Calculated properties

[DFT-r2SCAN] tantalum niobium arsenide TaNb2As5 (Cmc21): atomic volume = 21 Å³/atom
[DFT-HSE06] ordered Cs0.5Li0.5I (P4/nmm), under uniaxial strain of +3% in the [001] direction, other dimensions fixed: computed E_g^dir = 4.930 eV
[MACE-MPA-0+D3(BJ) (machine-learned potential)] ordered GaP0.5As0.5 (P3m1), strained +1.12% in shear between [11-20] and [1-100]: lowest zone-centre optic mode frequency (negative when imaginary) = 40.74 cm-1
[DFT-PBEsol] CoGeSi (F-43m): elastic tensor component C44 = 60.52 GPa, Drude ħω_p (rms average over x, y and z) = 6.175 eV, product of resistivity and electron mean free path, averaged over directions = 8.724 10⁻¹⁶ Ω m², polycrystalline Poisson's ratio ν (Hill average) = 0.350, polycrystalline longitudinal elastic wave velocity v_l = 5.863 km s⁻¹, v_t (polycrystal) = 2.816 km s⁻¹
[SCAN] TiCu2Ir (Fm-3m): atomic volume = 13 Å³/atom
[DFT-HSE06] TiRh5 intermetallic (Cmmm), under uniaxial strain of +2% in the [001] direction, other dimensions fixed: DOS within ~0.2 eV of E_F = 0.666 states/eV per atom, energy difference ΔE with respect to the unstrained lattice = 6.843 meV/atom, uniaxial stress (+ tensile, − compressive) = 7.804 GPa
[DFT-r2SCAN] rubidium lithium cadmium oxide RbLiCdO2 (C2/m): ΔH_f = -1.5 eV/atom
[DFT-PBEsol] Li2Sr2PAs (P-6m2): Θ_D (elastic) = 370.3 K
[DFT-PBEsol] Rh3In intermetallic (I4/mmm): atomic volume = 15 Å³/atom
[DFT-r2SCAN] ordered Cd2BeS0.5Te2.5 (P3m1) (remark: doubtful): average high-frequency dielectric constant = 7.120, mean long-wavelength refractive index = 2.668
[DFT-HSE06] IrGe (P213): DOS within ~0.2 eV of E_F = 0.092 states/eV per atom, modulus of rigidity (Hill average) = 63.64 GPa, Hill Young's modulus E_H = 175.4 GPa, elastic tensor component C11 = 328.7 GPa, elastic tensor component C12 = 194.3 GPa, elastic tensor component C44 = 61.36 GPa
[DFT-HSE06] SrAg2Se2 (P-3m1): ΔH_f = -1.0 eV/atom
[DFT-PBEsol] barium silver iodide BaAgI3 (C2/m): CBM effective mass = 0.28 mₑ
[DFT-HSE06] barium nickel tin germanide BaNiSn2Ge (I4mm): atomic volume = 23 Å³/atom
[DFT-r2SCAN] platinum palladium silicide PtPd2Si4 (R-3m), under 3 GPa: DOS within ~0.2 eV of E_F = 0.316 states/eV per atom
[DFT-PBEsol] rubidium palladium selenide Rb2PdSe2 (Immm): atomic volume = 29 Å³/atom